First-principles data

Formula, Method, Remark, Result
the gas-phase protolysis Rh(NH2)F5 + NH3 → Rh(NH2)2F4 + HF, ωB97M-V//ωB97X-D3(BJ), this method missed its lab check on activation energies; spin-contaminated, "activation enthalpy at 298 K (from separated reactants, doublet path) -25.2 kJ/mol"
gas-phase ligand exchange TaH3Cp2 + SiH3N(CH3)2 → TaH2(N(CH3)2)Cp2 + SiH4, PW6B95-D3(BJ)//ωB97X-D3(BJ), not checked against measurements, "activation enthalpy at 298 K (from separated reactants, singlet path) 109.6 kJ/mol"